InAlP2 in P-4m2, W on In's site by r2SCAN meta-GGA (remark: this charge state isn't settled) → distance from the W atom to its nearest neighbour, P (charge 0) 2.38 Å, displacement of the W atom from the lattice site (charge 0) 0.01 Å, distance from the W atom to its nearest neighbour, P (charge -1) 2.36 Å, displacement of the W atom from the lattice site (charge -1) 0.01 Å